Computed values

* Zr2MoO6 (zirconium molybdenum oxide) [P-1, No. 2], temperature: 300: Boltzmann equation in the hybrid HSE06 mean frequency-normalised phonon linewidth at 300 K from HSE06 Boltzmann transport 1.49 %, relative weight of the Wigner coherence term in κ_lat at 300 K (BTE with the HSE06 hybrid functional) 2.54 %
* La2SnTe (lanthanum tin telluride) [I41/amd, No. 141], temperature: 300, grain: 20: Boltzmann equation in the hybrid HSE06 mean frequency-normalised phonon linewidth at 300 K from HSE06 Boltzmann transport 0.44 %, relative weight of the Wigner coherence term in κ_lat at 300 K (BTE with the HSE06 hybrid functional) 2.23 %
* dmitryivanovite (CaAl2O4), temperature: 300: Boltzmann equation in the hybrid HSE06 mean frequency-normalised phonon linewidth at 300 K from HSE06 Boltzmann transport 2.80 %, relative weight of the Wigner coherence term in κ_lat at 300 K (BTE with the HSE06 hybrid functional) 43.69 %
* Pb4SnTe5 (lead tin telluride) [R-3m, No. 166], temperature: 300: Boltzmann equation in the hybrid HSE06 mean frequency-normalised phonon linewidth at 300 K from HSE06 Boltzmann transport 11.30 %
* K2SnSe3 (potassium tin selenide) [P-1, No. 2]: Boltzmann equation in the hybrid HSE06 mean frequency-normalised phonon linewidth at 300 K from HSE06 Boltzmann transport 8.24 %
* elpasolite Rb2NaCuF6, temperature: 300: Boltzmann equation in the hybrid HSE06 mean frequency-normalised phonon linewidth at 300 K from HSE06 Boltzmann transport 5.11 %, relative weight of the Wigner coherence term in κ_lat at 300 K (BTE with the HSE06 hybrid functional) 9.71 %
* ilmenite-type LiNbO3 [R-3], temperature: 300: Boltzmann equation in the hybrid HSE06 mean frequency-normalised phonon linewidth at 300 K from HSE06 Boltzmann transport 14.77 %
* Na2HgSiTe4 [I-42m, No. 121]: Boltzmann equation in the hybrid HSE06 mean frequency-normalised phonon linewidth at 300 K from HSE06 Boltzmann transport 39.92 %
* Rb2Sn2O3 (rubidium tin oxide) [R-3m, No. 166]: Boltzmann equation in the hybrid HSE06 mean frequency-normalised phonon linewidth at 300 K from HSE06 Boltzmann transport 21.41 %
* rocksalt MnO [Fm-3m, No. 225], temperature: 300: Boltzmann equation in the hybrid HSE06 mean frequency-normalised phonon linewidth at 300 K from HSE06 Boltzmann transport 4.60 %, relative weight of the Wigner coherence term in κ_lat at 300 K (BTE with the HSE06 hybrid functional) 3.00 %
* In5PbSb3Te [P1], temperature: 300: Boltzmann equation in the hybrid HSE06 mean frequency-normalised phonon linewidth at 300 K from HSE06 Boltzmann transport 1.35 %, relative weight of the Wigner coherence term in κ_lat at 300 K (BTE with the HSE06 hybrid functional) 1.92 %